DFT results

monoclinic yttrium indium oxide (Y4In2O9) (Cm, #8) | SevenNet-l3i5 (machine-learned potential) (remark: doubtful: the cell and its end members may not have kept one structure) | alloy formation enthalpy from the C2/m parent compounds Y2O3 and In2O3 31.52 meV per atom
monoclinic yttrium indium oxide (YIn5O9) (Cm, #8) | HSE (remark: doubtful: it includes the strain energy of another functional's geometry) | alloy formation enthalpy from the C2/m parent compounds Y2O3 and In2O3 -1.121 meV per atom